[r2SCAN] Ti2ZrHfO8 [Cm, monoclinic], uniaxial strain ∥ [010]: -2%: volume per atom = 13.1 A^3/atom